Task: estimate the r2SCAN result for an O atom (bonded to 2 In and 2 Ga; 2.79 Å from the defect) at interstitial H (charge -1; as H on metal; nearest metals In at 1.8 Å, Ga at 1.9 Å, Ga at 2.5 Å, Ga at 2.8 Å and In at 3.8 Å) in a-InGaZnO4 (cooling rate 3 K/ps) (remark: not checked against measurements; a learned potential made the glass; usually not the lowest form at this charge; includes a lasting rearrangement of the glass; without the cell's charged background, about 0.2 eV higher per unit of positive charge; with the core hole its sign may differ).
Answer: O 1s binding energy shift without final-state effects, relative to the O average in the defect-free film 0.38 eV and initial-state ΔBE(O 1s) vs. the same atom without the defect -0.11 eV

Q: What does HSE06-D3(BJ)//r²SCAN+rVV10 give for triisobutylaluminium adsorbed on amorphous SiO2 with 4.1 OH per nm² (1.45 nm² cell) (remark: not checked against measurements; one patch of a glass that a learned potential made; the slab has a lower form)?
A: The E_ads of the molecule (negative = bound) is -1.55 eV.